Simulation summary

With optB88-vdW//rev-vdW-DF2, we obtain for CH₂C(C)CH on the (0001) surface of ruthenium precovered with 3.9 CN species per nm² (1.02 nm² cell) (remark: the same calculation in rev-vdW-DF2 missed its lab check on clean surfaces) an E_f (vs. CH₄(g), H₂(g)) of 4.53 eV and an adsorption energy relative to that on the clean surface (positive = destabilized) of 0.46 eV. Calculations on Mo(PF3)3 adsorbed on Mo(110) with r2SCAN+rVV10//rev-vdW-DF2 (remark: the same calculation in rev-vdW-DF2 missed its lab check) yield a formation energy referenced to solid Mo and gas-phase HF, PH₃ and H₂ of -8.39 eV. With HSE06, we obtain for the N_O defect in amorphous InGaZnO₄ with a low mass density of 5.24 g cm⁻³ (mean over 3 sites with 2 In + 2 Zn around the defect's anion, Fermi level at the conduction band minimum, against ½N2 and ½O2) (remark: a learned potential made the glass; not checked against measurements, and a related check on crystals missed) a ΔEf (charge -1) of 3.69 eV.